Simulation summary

PBE gives HfGa3 in Pm-3m (no spin) a density of 9.28 g/cm³, a cohesive energy of 3.92 eV/atom and a states at Fermi level of 0.38 per eV per atom.